First-principles data

Formula & Symmetry & System & Method & Remark & Result \\
\hline
Ta₂MoFe & Fm-3m & (110) surface, 6.6 Å thick layer & r²SCAN & doubtful & work function 4.68 eV \\
MgPb₂SnSe₄ & P-1 & neutral selenium vacancy (next to 2 Mg, 3 Pb and 1 Sn), 32-atom supercell & HSE & - & mean outward shift of the defect site's first shell of neighbours -0.036 Å; largest shift of a host atom 0.384 Å \\
epsilon-tantalum(III) nitride & P-62m & substitutional silver impurity at the tantalum site (3-fold site), Ag doping level: 16.7% & SCAN & - & density of states within about 0.4 eV of the Fermi level 0.307 states/eV per atom \\
H2MnAsO5 & C2/c & neutral Mn vacancy, 36-atom cell & CAM-B3LYP & not the ground state & calculated widest gap near the Fermi level 4.495 eV; calculated gap between filled and empty levels 4.495 eV; net spin moment of the cell 9 μB; largest spin moment on one atom 2.696 μB \\
SnGe2Si3N8 & R-3m & O substituting for N (next to 1 Ge and 3 Si), 1 in 16 & GGA-PBEsol & - & substitution energy -1.49 eV \\
AlTaSe₃S & C2/m & - & rev-vdW-DF2 & doubtful: the cell and its end members may not have kept one structure & energy of mixing from AlTaS4 and AlTaSe4 in the P2/m structure 0.312 meV/atom \\
In₇FeSe₈ & P3m1 & two solute atoms near each other & rVV10 & - & calculated gap between filled and empty levels 0.000 eV \\
CsRb₂MgBr₅ & Immm & - & GGA-PBEsol & - & volume 36.1 Å³/atom \\
Hf₂Zr₂NbN₅ & Imm2 & (010) surface, 9.0 Å thick layer & GGA-PBEsol & - & calculated band gap 0.00 eV \\
Ra₂YMoO₆ & Fm-3m & (110) surface, 11.9 Å thick layer & GGA-PBEsol & - & work function 2.95 eV \\
Sr₃NBi & P6₃/mmc & (11-20) surface, 7.2 Å thick layer & HSE & doubtful: it includes the strain energy of another functional's geometry & surface energy 0.65 J/m2 \\
CdHg₆SeS₆ & Imm2 & - & PET-OMat-S+D3(BJ) (machine-learned potential) & - & bulk modulus 55 GPa \\